When Fe<sub>C</sub> in 4H-SiC (4H, Fe_C(k), q = 0, relaxed to an off-site Fe_i–V_C-like geometry) is calculated with HSE06 (remark: from a small supercell, whose images affect the defect strongly), the distance r(Fe–Si) to the 3 nearest Si atoms adjacent to Fe or to its site before relaxation is 2.04 Å, the k<sub>stretch</sub>(Fe–Si) for the 3 nearest Si neighbouring Fe or its starting site is 16.0 eV/Å², the minimum iron–carbon separation within the combined coordination environment of Fe and its starting site is 2.21 Å, the radial force constant for the shortest Fe–C contact (counting C atoms neighbouring Fe or its unrelaxed site) is 3.8 eV/Å², the d(Fe–C) for the 2nd–3rd closest C neighboring Fe or its starting site is 2.27 Å and the Fe–C stretching force constant for the 2nd to 3rd nearest C atoms among the neighbors of Fe and of its initial site is 2.7 eV/Å².